{"formula": "thortveitite (Sc2Si2O7)", "sg": "C2/m", "case": "+1% [001] uniaxial strain", "xc": "r2SCAN", "minimum optical phonon frequency ω_min at the Γ point (imaginary modes negative) [1/cm]": 140.2, "mean electronic dielectric constant ε∞": 3.334, "direction-averaged n(0)": 1.826, "measured": "unstrained Sc2Si2O7 (thortveitite, C2/m): refractive index = 1.809 (single crystal, at 589 nm, greatest principal value)"}